When the reaction Ni(CH2CHCH2)2* → Ni(CH2CHCH2)(CH2CCH2)* + H* on Si-terminated NiSi2(111) precovered with 15.6 Si per nm² (1.15 nm² cell) is calculated with optB88-vdW//rev-vdW-DF2 (remark: the same calculation in rev-vdW-DF2 missed its lab check on clean surfaces' barriers; the barrier may be too low, as DFT didn't follow the whole path), the intrinsic activation energy of the surface step, from the adsorbed reactant is 1.91 eV, the saddle-point energy with respect to the gaseous reactant is -0.18 eV and the transition-state energy relative to that on the clean surface, both referenced to the gas phase is 1.35 eV.
We ran r²SCAN+rVV10//rev-vdW-DF2 on SiHCl$_3$(a) → SiHCl$_2$(a) + Cl(a) on Si-terminated NbSi$_2$(10$\bar{1}$2) predosed to a coverage of 6.5 Br atoms/nm² (slab area 1.53 × 10⁻¹⁴ cm² per cell) (remark: the same calculation in rev-vdW-DF2 missed its lab check on clean surfaces' barriers; the surface itself rearranges; the layer rearranges into a higher form than its reference, and a lower one may exist) and found that its intrinsic activation energy of the surface step, from the adsorbed reactant is 3.01 eV, its reverse barrier height, E$_b$,rev, from products at infinite separation on the surface is 2.13 eV and its saddle-point energy with respect to the gaseous reactant is 2.64 eV.